{"compound": "MgMnCoPt", "space_group": "#111", "system": "biaxially strained by +2% in the (100) plane", "method": "AM05", "density of states within about 0.4 eV of the Fermi level [states/eV per atom]": 0.973, "spin polarisation near the Fermi level [%]": -18.92, "largest spin moment on one atom [μB]": 3.291}
{"compound": "triiron tetraselenide", "space_group": "#176", "system": "at the lattice parameters of Ti₃Se₄", "method": "PBEsol", "density of states within about 0.4 eV of the Fermi level [states/eV per atom]": 1.046, "spin polarisation near the Fermi level [%]": -30.72, "largest spin moment on one atom [μB]": 1.793, "expt.": "unstrained Fe3Se4 (monoclinic, pseudo NiAs type, C2/m): ordered moment 2.27 μB (powder, for Fe, 4.2 K, Fe(2) site, 4(i), neutron diffraction)"}